DFT results

With transition-state theory on r²SCAN+rVV10, we obtain for a single Sn adatom on bare NiSi(010), in the setting Pnma, whose b is the shortest axis (remark: this method missed its lab check on barriers; probably depends on the cell's size; the thin slab distorts; the surface is metastable, as it has a lower form) a surface-diffusion hop rate per path, lowest-barrier direction, 25 °C of 1.4 s⁻¹, a surface-diffusion hop rate per path, lowest-barrier direction, 100 °C of 410 s⁻¹, a surface-diffusion hop rate per path, lowest-barrier direction, 250 °C of 260000 s⁻¹ and a surface-diffusion hop rate per path, lowest-barrier direction, 400 °C of 9.4e+06 s⁻¹.
Calculations on diffusion of the interstitial H along the coincidence interface of NiAl(110) with Ru(0001) (matched at 8:15 surface cells, rotated by 30°, Ru strained by -0.2% and -2.2%) with DFT (r2SCAN) (remark: this method missed its lab check; an idealized interface) yield a segregation energy of the defect from the NiAl lattice interior (negative = trapped at the boundary) of -0.60 eV.
With DFT (r2SCAN), we obtain for a free-standing [0001] nanowire (d = 0.79 nm) of Ti (space group P6_3/mmc, no. 194) (longitudinal transport at 300 K, 13 atoms per period) (remark: not checked against measurements; partly reconstructed from the ideal cut; a lower magnetic state may have been missed; magnetic here, unlike the bulk, perhaps spuriously) a ballistic Landauer conductance of 2.03 G₀, a ballistic conductance per unit area of 0.324 ×10¹⁵ S/m², an area-normalized ballistic conductance relative to bulk of 0.473, a conductivity relative to bulk at the same constant relaxation time of 0.329 and a G↑/(G↑ + G↓) in the ballistic limit (↑ = majority spin) of 55 %.
Calculations on palladium replacing niobium (Pd(Nb)) in Nb2N (space group P-31m, no. 162) with DFT (r2SCAN) yield a net Bader charge of palladium of -0.56 e, a Pd magnetic moment of 0 Bohr magnetons, an Ω_rel of 0.4 Å³, a shortest Pd-N interatomic distance of 2.29 angstrom and a shortest Pd-Nb interatomic distance of 2.77 angstrom.
With rev-vdW-DF2//r²SCAN+rVV10, we obtain for the ligand transfer F* + TaCl5 → Cl* + TaFCl4, which hands Cl to a top Zn atom (originally bonded to 4 F and 1 O) on fluorinated (10-10) facet of wurtzite-phase ZnO carrying 11.9 F per square nanometre (surface area of 1.34 nm² per cell) (remark: r2SCAN+rVV10 missed its lab check on barriers; a higher saddle may lie on the way; a lower path may exist; a more strongly bound state lies off this path; the surface is metastable, as it has a lower form) an overall barrier height with desorption, max(E_j − E_i) for state j after state i of 0.80 eV.
With TASK, we obtain for an As dangling bond (backed by two Ga) with O in place of the As near the interface of Al2O3 on As-terminated GaAs(001) (0.7 Å deep in GaAs, interface 1, top As-terminated GaAs(001)/Al2O3 interface) (remark: one site in one model; one charge is only metastable; the carrier is trapped on other atoms nearby; the same calculation in HSE06 missed its lab check) an energy of the +1/0 transition level relative to the valence-band edge of GaAs of -0.27 eV.
With DFT (r2SCAN), we obtain for an O atom (bonded to 2 In and 2 Zn; 3.72 Å from the defect) at an O vacancy (charge 0; the missing O was bonded to 1 Ga and 2 Zn; nearest metals Zn at 1.6 Å, Ga at 1.6 Å, Zn at 2.1 Å, Zn at 3.3 Å and Ga at 3.3 Å) in amorphous 1:1:2 indium-gallium-zinc oxide (remark: such values missed their lab check; a learned potential made the glass; includes a lasting rearrangement of the glass) a nuclear quadrupole coupling constant C_Q of ¹⁷O of -3.21 MHz and an asymmetry η_Q of the quadrupole coupling tensor of 0.62.
With LAK on r²SCAN geometries, we obtain for an O atom (bonded to 1 Ga and 2 Zn; 3.48 Å from the defect) at an O vacancy holding one H (charge +1; as H on metal; the missing O was bonded to 1 In, 1 Ga and 1 Zn; nearest metals Ga at 1.8 Å, In at 2.1 Å, Zn at 2.3 Å, Ga at 3.1 Å and In at 3.7 Å) in amorphous 3:2:1 indium-gallium-zinc oxide (remark: such values missed their lab check; a learned potential made the glass) a nuclear quadrupole coupling constant C_Q of ¹⁷O of 4.73 MHz.